Simulation summary

NiP2O6 in C2/c, (110) surface, ending in half a plane of Ni over Ni and O, from the bulk band edges by r2SCAN+U -> ionization energy 7.77 eV
AlMg2AgSe4(001) surface in I-42m, top layer half a plane of Mg, then 2 Se, from the bulk band edges by r2SCAN+rVV10 -> ionization energy 7.11 eV
Ag2InAlTe4 in I-4, (101) surface, ending in Ag over Te and Ag, from the bulk band edges by r2SCAN+rVV10 -> ionization energy 5.26 eV
Ga2Ca3Ge4O14(20-1) surface in C2, top layer O, then Ca and O, from the bulk band edges by HSE06 -> ionization energy 7.41 eV
WCs2O4(100) surface in Pnma, top layer Cs, then 3 O, W and CsO, from the bulk band edges by HSE06 -> ionization energy 7.22 eV
olivine-type GaYCaO4(100) surface, top layer GaO, then 2 O, from the bulk band edges by HSE06 -> ionization energy 7.68 eV
GaY3S6(010) surface in Cmc21, top layer 2 S, then S, from the bulk band edges by r2SCAN -> ionization energy 7.14 eV
SnCa6O8(100) surface in Fm-3m, top layer O, then Ca4O2, from the bulk band edges by HSE06 -> ionization energy 5.52 eV
SnLa2S5(010) surface in Pbam, top layer half a plane of SnS, then S, from the bulk band edges by HSE06 -> ionization energy 5.40 eV
Cu2ZnGeSe2S2 in Fmm2, (010) surface, ending in Cu2Se2 over ZnGeS2, from the bulk band edges by HSE06 -> ionization energy 5.86 eV
Ge3As2Te6(0001) surface in R-3m, top layer Te, then As, from the bulk band edges by r2SCAN+rVV10 -> ionization energy 4.46 eV
SnPb7Te8(311) surface in Fm-3m, top layer 2 Pb (out of Pb3Sn), then half a plane of Te, half a plane of Pb and 4 Te, from the bulk band edges by r2SCAN+rVV10 -> ionization energy 3.99 eV
RbLi6B2O6F(031) surface in Pnma, top layer 2 Li, then Rb, from the bulk band edges by r2SCAN -> ionization energy 5.01 eV
C12H24INaO6(01-12) surface in R-3, top layer 2 H (out of H3C), then H (out of H2C2O), C, C (out of HC), H and NaO2I, from the bulk band edges by r2SCAN+rVV10 -> ionization energy 4.91 eV
vlodavetsite (Ca2Al(SO4)2ClF2·4H2O), (101)-oriented surface, top layer half a plane of Cl, then H, from the bulk band edges by HSE06 -> ionization energy 8.44 eV
Zr3Lu4O12(1-32) surface in P1, top layer Lu4Zr3O11, then O, from the bulk band edges by HSE06 -> ionization energy 6.61 eV